DFT results

an O vacancy with added 2 F near the interface of SiO2 on the polar faces of GaN (1.4 Å into the amorphous SiO2 from interface 2, the N face, (000-1), of GaN against SiO2) was studied in HSE06 (remark: one site in one model; includes a wider rearrangement of the stack; not checked against measurements), where its energy to remove 2 F atoms to the free-atom limit, Fermi level at the top of the GaN valence band equals 4.48 eV and its Eb(2 F), free-atom reference, positive if bound, EF = E_VBM + Eg/2 of GaN equals 7.69 eV.
a V_O–2F complex near the a-Al2O3/monolayer WSe2 interface (at a depth of 1.7 Å in amorphous Al2O3 from interface 1) was studied in HSE06+D3(BJ) (remark: one site in one model; not checked against measurements), where its total energy gain from adding 2 free F atoms, charge state 0 throughout equals 11.32 eV, its binding energy (positive if bound) relative to 2 free F atoms (Fermi level at mid-gap of monolayer WSe2) equals 11.32 eV and its binding energy (positive if bound) relative to 2 free F atoms (Fermi level at the CBM of monolayer WSe2) equals 11.32 eV.
Within HISS, a near-interface N vacancy complexed with 2 F atoms at Al2O3/Al0.25Ga0.75N(0001) (distance from interface 1 1.5 Å, within Al0.25Ga0.75N, (0001) Ga-face in contact with Al2O3) (remark: one site in one model; the defect moves or rebonds away from this site; a lower state of another sort isn't counted; includes a wider rearrangement of the stack; not checked against measurements) is found to have an energy to remove 2 F atoms to the free-atom limit, Fermi level at the top of the Al0.25Ga0.75N valence band of 4.57 eV.
Within r2SCAN, O vacancy decorated with 2 F atoms near the amorphous HfO2/amorphous SiO2 interface (at a depth of 5.5 Å in amorphous HfO2 from interface 1) (remark: one site in one model; a lower structure may be missing; not checked against measurements) is found to have a passivation energy gain relative to 2 free F atoms (positive = bound), for the Fermi level at EV in a-HfO2 of 6.28 eV and an EB (positive = exothermic binding) from 2 atomic F, midgap EF in a-HfO2 of 10.73 eV.
a regular Si-Si bond with added 2 F near the interface of SiO2 on Si0.5Ge0.5(001) strained to Si (1.6 Å into the Si0.5Ge0.5 from interface 1) was studied in r2SCAN (remark: one site in one model; its depth differs with its charge; not checked against measurements), where its total energy gain from adding 2 free F atoms, charge state 0 throughout equals 9.81 eV, its energy to remove 2 F atoms to the free-atom limit, Fermi level at the top of the Si0.5Ge0.5 valence band equals 9.81 eV, its Eb(2 F), free-atom reference, positive if bound, EF = E_VBM + Eg/2 of Si0.5Ge0.5 equals 9.81 eV and its energy gained on binding 2 isolated fluorine atoms, Fermi level at the CBM of Si0.5Ge0.5 equals 9.81 eV.
Within r2SCAN, O vacancy decorated with 2 F atoms near the amorphous La2O3/amorphous SiO2 interface (at a depth of 1.8 Å in amorphous La2O3 from interface 1) (remark: one site in one model; a nearby site is lower; a lower state of another sort isn't counted; includes a wider rearrangement of the stack; not checked against measurements) is found to have a total energy gain from adding 2 free F atoms, charge state +1 throughout of 11.76 eV.
a near-interface N vacancy complexed with 2 F atoms at Si2N2O/Si(001) (0.2 Å deep in Si, measured from interface 1) was studied in HISS (remark: one site in one model; the defect moves or rebonds away from this site; not checked against measurements), where its total energy gain from adding 2 free F atoms, charge state +1 throughout equals 10.99 eV, its binding energy relative to 2 atomic F (positive if bound), EF = 0 at the Si VBM equals 11.46 eV and its dissociation energy into 2 free F atoms, Fermi level at midgap of Si equals 10.99 eV.